According to r2SCAN, orthorhombic MgB2C2 (Pnnm, no. 58) (600 K) has a median MFP of heat-carrying phonons of 8.1 nm, a median group velocity of heat-carrying phonons of 7.8 km s⁻¹ and a median τph (heat carriers) of 1.0 ps.
At the r2SCAN level, BiB3O6 (Pca21) (at 300 K) shows a median MFP of heat-carrying phonons of 11 nm, a median group velocity of heat-carrying phonons of 2.3 km s⁻¹ and a median τph (heat carriers) of 7.3 ps.
At the r²SCAN+rVV10 level, orthorhombic RbAuS (Cmcm, no. 63) (300 K) shows a median MFP of heat-carrying phonons of 9.0 nm, a median group velocity of heat-carrying phonons of 1.4 km s⁻¹ and a median τph (heat carriers) of 6.3 ps.
According to r2SCAN, AgSiF5 (C2/c) (at 300 K) has a median MFP of heat-carrying phonons of 2.0 nm, a median group velocity of heat-carrying phonons of 2.4 km s⁻¹ and a median τph (heat carriers) of 0.59 ps.
At the r²SCAN+rVV10 level, orthorhombic AuAsS (Pca2_1, no. 29) (300 K) shows a median MFP of heat-carrying phonons of 100 nm, a median group velocity of heat-carrying phonons of 2.1 km s⁻¹ and a median τph (heat carriers) of 50 ps.
According to r2SCAN, tetragonal bismuth cuprate (Bi2CuO4) (P4/ncc, no. 130) (600 K) has a median MFP of heat-carrying phonons of 25 nm, a median group velocity of heat-carrying phonons of 1.8 km s⁻¹ and a median τph (heat carriers) of 13 ps.
At the r2SCAN level, orthorhombic Cu2HgGeSe2S2 (Fmm2, no. 42) (300 K) shows a median MFP of heat-carrying phonons of 34 nm, a median group velocity of heat-carrying phonons of 1.6 km s⁻¹ and a median τph (heat carriers) of 19 ps.
According to r2SCAN, orthorhombic Y2TeO6 (P2_12_12_1, no. 19) (300 K) has a median MFP of heat-carrying phonons of 47 nm, a median group velocity of heat-carrying phonons of 3.2 km s⁻¹ and a median τph (heat carriers) of 12 ps.